Computed values

compound & space group & measured & theory & cohesive energy by diffusion Monte Carlo [eV per atom] \\
\hline
Be2PN3 & Cmc21 & - & diffusion Monte Carlo on cohesion (with LDA's fixed nodes) & 5.32 \\
Ca(SCN)$_{2}$ & C2/c, #15 & - & diffusion Monte Carlo on cohesion (with LDA's fixed nodes) & 5.16 \\
rock-salt CaO & Fm-3m & cohesive energy = 5.5 eV per atom (from formation heats) & diffusion Monte Carlo on cohesion (with LDA's fixed nodes) & 5.52 \\
Sr3B2S6 & C2/c & - & diffusion Monte Carlo on cohesion (with LDA's fixed nodes) & 4.80 \\
KHS$_{3}$ & P2$_{1}$, #4 & - & diffusion Monte Carlo on cohesion (with LDA's fixed nodes) & 2.91 \\
paraelectric K$_{2}$SeO$_{4}$ & - & - & diffusion Monte Carlo on cohesion (with LDA's fixed nodes) & 3.77 \\
gugiaite (Ca$_{2}$BeSi$_{2}$O$_{7}$) & - & - & diffusion Monte Carlo on cohesion (with LDA's fixed nodes) & 6.31 \\
alpha-Li$_{3}$N & - & - & diffusion Monte Carlo on cohesion (with LDA's fixed nodes) & 2.85 \\
Mg$_{5}$SeS$_{4}$ & I4/mmm, #139 & - & diffusion Monte Carlo on cohesion (with LDA's fixed nodes) & 3.85 \\
Ba3Zr2O7 & I4/mmm & - & diffusion Monte Carlo on cohesion (with LDA's fixed nodes) & 6.59 \\
BaSrMgTeO$_{6}$ & P4/nmm, #129 & - & diffusion Monte Carlo on cohesion (with LDA's fixed nodes) & 4.79 \\
LiAlO$_{2}$ & P4$_{1}$2$_{1}$2, #92 & - & diffusion Monte Carlo on cohesion (with LDA's fixed nodes) & 5.68 \\
Ca$_{4}$N$_{2}$BrF & Pm, #6 & - & diffusion Monte Carlo on cohesion (with LDA's fixed nodes) & 4.23 \\
K$_{2}$TeBr$_{4}$ & I4/mmm, #139 & - & diffusion Monte Carlo on cohesion (with LDA's fixed nodes) & 2.68 \\
olivine-type Mg$_{2}$SiSe$_{4}$ & - & - & diffusion Monte Carlo on cohesion (with LDA's fixed nodes) & 3.68 \\
CaMg2P2 & P-3m1 & - & diffusion Monte Carlo on cohesion (with LDA's fixed nodes) & 3.44 \\